formula & case & theory & remark & result \\
\hline
graphene-adsorbed AsH$_{3}$ (free-standing sheet, no substrate) & coverage 0.77 per nm², intact & r2SCAN+rVV10 & - & shortest nonbonded As···C distance between adsorbate As and surface C 3.43 Å; largest change in As-H bond length on adsorption 0.002 Å \\
B–Ti pair (neutral atoms, isolated) & lowest electronic state found, relative to the separate atoms & scalar-relativistic Hartree-Fock & not checked against measurements & energy relative to the separated atoms at R = 1.4 Å 4.940 eV; energy relative to the separated atoms at R = 1.5 Å 3.324 eV; energy relative to the separated atoms at R = 1.6 Å 1.855 eV \\